Calculated properties

| Compound | System | Theory | Remark | Result |
|---|---|---|---|---|
| Sb substituting for Ge or Si at the SiO2/Si0.75Ge0.25(001) interface | 0.83·10¹⁴ at./cm² | r2SCAN meta-GGA | the reference site may not be converged; an idealized interface; this method failed its lab check | E(solute at interface) − E(solute in bulk Si0.75Ge0.25) 0.08 eV |
| SnS/In2Se3-down vdW heterojunction | - | r2SCAN+rVV10 with HSE06 band edges | - | conduction band offset (SnS relative to In2Se3-down) 1.005 eV |
| largely disordered Ba3Pt on amorphous ZrO2 | - | r2SCAN meta-GGA | a learned potential made the glass | vacuum work function of the separated metal slab 2.412 eV; unrelaxed W_sep 2.965 J/m^2 |
| InGa3N4(010) [wurtzite (11-20)]/AlN(10-10) | - | r2SCAN+rVV10 with HSE06 band edges | - | valence band offset (InGa3N4 relative to AlN) 0.74 eV; conduction band offset (InGa3N4 relative to AlN) -2.71 eV |
| Tl(0001) deposited on Mo2C(111) (ζ-Fe2N structure) | - | r2SCAN+rVV10 | - | work of separation W_sep 1.96 J/m^2; metal–substrate work of adhesion Wa (not exceeding 2σ_metal) 0.94 J/m^2; contact angle 0 °; film–substrate separation 1.66 angstrom |
| ZrO2 covered by crystalline Zr3TaC4, with 2 O/nm² at the interface | - | r2SCAN with HSE06 band edges | a learned potential made the glass; doubtful | Schottky barrier height for holes 2.972 eV |
| Zr3Cu4Si2 on 6H-SiC(000-1) | - | r2SCAN meta-GGA | - | specific interfacial energy 1.12 J/m^2 |
| P63/mmc C(0001) on Fm-3m CrN(100) | - | r2SCAN+rVV10 | this method failed a lab check: work of separation | work of separation W_sep 0.53 J/m^2 |
| P4/mmm FePd(100) on P-4m2 InGaSb2(100) [zincblende (110)] | - | r2SCAN+rVV10 | this method failed a lab check: work of separation | work of separation W_sep 2.54 J/m^2 |
| Pd(001) on BaSO4(001) (baryte structure) | - | r2SCAN+rVV10 | this method failed a lab check: a work of adhesion's change between two substrates | work of separation W_sep 0.62 J/m^2; metal–substrate work of adhesion Wa (not exceeding 2σ_metal) 0.62 J/m^2; contact angle 135 ° |
| Al2O3 covered by crystalline HfAlC2, with 7 O/nm² at the interface | - | r2SCAN with HSE06 band edges | a learned potential made the glass; doubtful | Schottky barrier height for holes 3.362 eV |
| ferroelectric orthorhombic ZrO2(100) deposited on Ba2HfS4(001) | - | r2SCAN+rVV10 | - | work of separation W_sep 0.92 J/m^2; shortest interatomic distance across the interface 2.70 angstrom; interface dipole (ID) 1.63 eV |
| PtSTe/PtTe2 vdW heterojunction | - | r2SCAN+rVV10 with HSE06 band edges | this method failed a lab check: barrier for holes | valence band offset (PtTe2 relative to PtSTe) 0.507 eV |
| Fm-3m MgSe(100) on Pm-3m Mg3NF3(100) | - | r2SCAN+rVV10 with HSE06 band edges | - | valence band offset (MgSe relative to Mg3NF3) 1.20 eV; conduction band offset (MgSe relative to Mg3NF3) -1.74 eV |
| C in place of Si at the interface of TiN(001) on Si(001) | 0.67×10¹⁴ per cm² | r2SCAN meta-GGA | an idealized interface; this method failed its lab check | solute segregation energy ΔE_seg referenced to a bulk-like site in Si -0.87 eV; n-SBH shift relative to the undoped interface -0.08 eV |
| Y0.8Al0.2O1.5 on a Ge substrate | - | r2SCAN with hybrid band edges | a learned potential made the glass; this method failed its lab check | conduction band offset (Y0.8Al0.2O1.5 relative to Ge) 2.698 eV; valence band offset (Ge relative to Y0.8Al0.2O1.5) 2.779 eV |
| Ru(0001) deposited on PbWO4(101) (scheelite structure) | - | r2SCAN+rVV10 | this method failed a lab check: a work of adhesion's change between two substrates | work of separation W_sep 1.01 J/m^2; metal–substrate work of adhesion Wa (not exceeding 2σ_metal) 1.01 J/m^2; contact angle 134 ° |
| Fm-3m PrH2(111) on Ia-3 Lu2O3(110) | - | r2SCAN+rVV10 | this method failed a lab check: work of separation | work of separation W_sep 1.08 J/m^2 |
| CuPd(110) deposited on MoO3(100) (molybdite structure) | - | r2SCAN+rVV10 with HSE06 band edges | - | Schottky barrier height for electrons 0.40 eV |
| RuTe2(100) deposited on SrTe(100) | - | r2SCAN+rVV10 | - | work of separation W_sep 0.62 J/m^2; shortest interatomic distance across the interface 3.19 angstrom; interface dipole (ID) 1.12 eV |
| BaGe contact to Ge(111) | - | r2SCAN meta-GGA | - | specific interfacial energy 0.23 J/m^2 |
| V3Rh contact to AlGaSb2(110) | - | r2SCAN meta-GGA | - | specific interfacial energy 0.51 J/m^2 |
| YC2 contact to 3C-SiC(110) | - | r2SCAN meta-GGA | - | specific interfacial energy 1.97 J/m^2 |
| P4/mmm FePt(001) on C2/m Ga2O3(100) | - | r2SCAN+rVV10 | - | shortest interatomic distance across the interface 2.03 angstrom; interface dipole (ID) 0.62 eV |